[HSE06 on r2SCAN geometries] C in Fd-3m, no. 227, Frank partial bounding an intrinsic stacking fault, Burgers vector 1/3⟨111⟩, line along ⟨110⟩, fault plane (111), core structure: 5/7 ring, with every atom fourfold, dipole array with cores 11 Å apart (remark: the same calculation in r2SCAN missed its lab check; the structures' cores lie at unlike spacings): core energy relative to the lowest-energy core structure in r2SCAN = 0.265 eV/Å
[HSE06 on r2SCAN geometries] Ge in Fd-3m, no. 227, Shockley partial of 90° character, Burgers vector 1/6⟨112⟩, line along ⟨110⟩, glide plane (111), core structure: glide set, with the single-period reconstruction, dipole array with cores 20 Å apart (remark: the same calculation in r2SCAN missed its lab check): core energy relative to the lowest-energy core structure in r2SCAN = 0.050 eV/Å
[dielectric-dependent r2SCAN hybrid on r2SCAN geometries] BAs in F-43m, 30° Shockley partial, Burgers vector 1/6⟨112⟩, line along ⟨110⟩, glide plane (111), core structure: shuffle set, without the glide set's core column, dipole array with cores 16 Å apart (remark: the same calculation in r2SCAN missed its lab check; the structures' cores lie at unlike spacings): core energy relative to the lowest-energy core structure in r2SCAN, average of the As and B cores = 0.660 eV/Å
[r2SCAN] BP in F-43m, no. 216, interstitial Frank partial, Burgers vector 1/3⟨111⟩, line along ⟨110⟩, fault plane (111), core structure: 5/7 ring, with every atom fourfold, dipole array with cores 16 Å apart (remark: this method missed its lab check; the cell has little or no gap, so it may not be converged): core energy relative to the lowest-energy core structure in r2SCAN, average of the B and P cores = 0.030 eV/Å